low-density non-crystalline InGaZnO4 (mass density 5.24 g/cm³), Ga atom (neighbours O at 1.82, 1.87, 1.89 and 1.90 Å; nearest metal Zn at 2.88 Å; 5.29 Å from the defect) at an O vacancy holding one H (charge 0; as H on metal; the missing O was bonded to 2 Ga and 2 Zn; nearest metals Ga at 1.7 Å, Zn at 2.5 Å, Ga at 2.9 Å, In at 3.3 Å and Zn at 3.5 Å)
functional: HSE06 on r2SCAN geometries
remark: not checked against measurements; a learned potential made the glass; this method's Ga and In couplings were 30 to 70% too small in two measured radicals; the isotropic part lacks core polarization; this form is never the stable one in HSE06
Ga-69 isotropic HFCC: 46.8 MHz
⁶⁹Ga principal hyperfine coupling (smallest in magnitude): 44.2 MHz
intermediate-magnitude principal value of the ⁶⁹Ga hyperfine tensor: 45.0 MHz
largest-magnitude principal value of the ⁶⁹Ga hyperfine tensor: 51.3 MHz

a-Ga2O3, Ga atom (neighbours O at 1.87, 1.88, 1.95 and 2.01 Å; H at 2.12 Å; nearest metal Ga at 2.63 Å; 1.9 Å from the defect) at an O vacancy holding one H (charge 0; as H on metal; the missing O was bonded to 3 Ga; nearest metals Ga at 1.7 Å, Ga at 1.9 Å, Ga at 2.1 Å, Ga at 2.8 Å and Ga at 3.1 Å)
functional: r²SCAN
remark: not checked against measurements; a learned potential made the glass; this method's Ga and In couplings were 30 to 70% too small in two measured radicals; the isotropic part lacks core polarization; this form is never the stable one in HSE06
Ga-69 isotropic HFCC: 1217 MHz
⁶⁹Ga principal hyperfine coupling (smallest in magnitude): 1181 MHz
intermediate-magnitude principal value of the ⁶⁹Ga hyperfine tensor: 1185 MHz
largest-magnitude principal value of the ⁶⁹Ga hyperfine tensor: 1283 MHz

In-Ga-Zn oxide (amorphous, 1:4:1 metal atomic ratio), Ga atom (neighbours O at 1.84, 1.85, 1.86 and 1.90 Å; nearest metal Ga at 3.13 Å; 3.4 Å from the defect) at interstitial H (charge 0; as a hydroxyl; nearest metals Ga at 2.1 Å, Ga at 2.4 Å, Zn at 2.4 Å, Ga at 2.6 Å and Ga at 3.3 Å)
functional: LAK on r2SCAN geometries
remark: not checked against measurements; a learned potential made the glass; it may ionize in a larger cell; the isotropic part lacks core polarization; this form is never the stable one in HSE06
Ga-69 isotropic HFCC: 34.5 MHz
⁶⁹Ga principal hyperfine coupling (smallest in magnitude): 33.7 MHz
intermediate-magnitude principal value of the ⁶⁹Ga hyperfine tensor: 34.2 MHz
largest-magnitude principal value of the ⁶⁹Ga hyperfine tensor: 35.7 MHz

a-Ga-Zn-O (cation ratio Ga:Zn = 1:5), Ga atom (neighbours O at 1.81, 1.84, 1.86 and 1.89 Å; nearest metal Zn at 2.83 Å; 3.3 Å from the defect) at interstitial H (charge 0; as H on metal; nearest metals Zn at 1.6 Å, Zn at 1.7 Å, Zn at 2.6 Å, Zn at 2.7 Å and Ga at 3.3 Å)
functional: r²SCAN
remark: a learned potential made the glass; the structure isn't a minimum in HSE06; this method's Ga and In couplings were 30 to 70% too small in two measured radicals; the isotropic part lacks core polarization; this form is never the stable one in HSE06
Ga-69 isotropic HFCC: -18.7 MHz
⁶⁹Ga principal hyperfine coupling (smallest in magnitude): -17.5 MHz
intermediate-magnitude principal value of the ⁶⁹Ga hyperfine tensor: -19.1 MHz
largest-magnitude principal value of the ⁶⁹Ga hyperfine tensor: -19.6 MHz